Simulation summary

crystal & symmetry & case & functional & remark & Seebeck coefficient at 300 K (doping 1e+18 per cm³) [μV/K] & Seebeck coefficient at 300 K (doping 1e+19 per cm³) [μV/K] & Seebeck coefficient at 300 K (doping 1e+20 per cm³) [μV/K] & Seebeck coefficient at 300 K (doping 1e+21 per cm³) [μV/K] \\
\hline
LaSe2 & P21/c & holes & r2SCAN + spin-orbit coupling & The undoped crystal's own electrons and holes change the coefficient by 10 μV/K or more up to 10¹⁸ per cm³ at 600 K and up to 10¹⁹ at 900 K, and the second set's often at heavier doping and lower temperature too. Those values hang on the gap, and on giving electrons and holes the same relaxation time. r2SCAN usually makes a gap too narrow. HSE06 gives these bands a gap of 0.66 eV & 562 & 364 & 170 & 23 \\
C6H6CuN5 & Pmmn & holes & HSE06 + spin-orbit coupling & - & 727 & 529 & 332 & 143 \\